DFT results

Crystal, Case, Method, Remark, Result
amorphous In-Zn oxide (In:Zn = 1:2), "O vacancy with one H 3.9 Å away (charge 0; as H on metal; the missing O was bonded to 1 In and 3 Zn; the metals nearest to the vacant site are In at 1.9 Å, Zn at 1.9 Å, In at 2.4 Å, In at 2.6 Å and Zn at 3.2 Å)", HSE06 on r²SCAN geometries, not checked against measurements; a learned potential made the glass; it may ionize in a larger cell; this form is never the stable one in HSE06, "rms EPR linewidth ΔB_rms (whole pattern, In, Ga and H hyperfine structure) 205.3 mT; second-moment width √M2 of the full In, Ga and H ESR hyperfine envelope omitting the nucleus with the largest share of M2 7.2 mT; spin PR (fraction of the ~160-atom supercell) 0.061"
non-crystalline Ga-Zn oxide of metal composition Ga:Zn = 5:1, "O vacancy with two H 3.8 and 4.0 Å away (charge +1; as unbonded H and H on metal; the missing O was bonded to 3 Ga; the metals nearest to the vacant site are Ga at 1.7 Å, Ga at 2.1 Å, Ga at 2.5 Å, Ga at 3.0 Å and Ga at 3.4 Å)", LAK on r²SCAN geometries, not checked against measurements; a learned potential made the glass; this form is never the stable one in HSE06, "rms EPR linewidth ΔB_rms (whole pattern, In, Ga and H hyperfine structure) 23.4 mT; second-moment width √M2 of the full In, Ga and H ESR hyperfine envelope omitting the nucleus with the largest share of M2 4.9 mT; spin PR (fraction of the ~170-atom supercell) 0.018"
non-crystalline In-Zn oxide of metal composition In:Zn = 2:1, "O vacancy holding one H (charge 0; as H on metal; the missing O was bonded to 3 In; nearest metals In at 2.1 Å, In at 2.2 Å, In at 2.8 Å, In at 2.9 Å and In at 3.5 Å)", LAK on r²SCAN geometries, not checked against measurements; a learned potential made the glass; the structure isn't a minimum in HSE06; this form is never the stable one in HSE06, "rms EPR linewidth ΔB_rms (whole pattern, In, Ga and H hyperfine structure) 258.1 mT; second-moment width √M2 of the full In, Ga and H ESR hyperfine envelope omitting the nucleus with the largest share of M2 173.4 mT; spin PR (fraction of the ~170-atom supercell) 0.053"
amorphous In-Ga-Zn oxide (In:Ga:Zn = 1:3:2), "O vacancy holding one H (charge 0; as H on metal; the missing O was bonded to 1 In and 2 Ga; nearest metals Ga at 1.8 Å, Ga at 2.0 Å, In at 2.4 Å, Zn at 3.3 Å and In at 3.6 Å)", HSE06 on r²SCAN geometries, not checked against measurements; a learned potential made the glass; this form is never the stable one in HSE06, "rms EPR linewidth ΔB_rms (whole pattern, In, Ga and H hyperfine structure) 693.7 mT; second-moment width √M2 of the full In, Ga and H ESR hyperfine envelope omitting the nucleus with the largest share of M2 11.7 mT; spin PR (fraction of the ~170-atom supercell) 0.023"
non-crystalline In-Zn oxide of metal composition In:Zn = 5:1, interstitial H (charge 0; with a neutral H atom or a hole on O), LAK on r²SCAN geometries, not checked against measurements; a learned potential made the glass; such forms are almost never the stable ones; most sites ionize in HSE06, "rms width of the whole ESR spectrum from In, Ga and H hyperfine splittings (mean of 4 sites) 28.9 mT; total In, Ga and H hyperfine broadening of the ESR signal (1σ), lowest of 4 sites 21.4 mT; maximum standard deviation of the full EPR spectrum due to In, Ga and H hyperfine coupling among 4 sites 45.4 mT; 1σ variation in the total rms hyperfine broadening of the ESR spectrum by In, Ga and H nuclei over 4 sites 11.1 mT"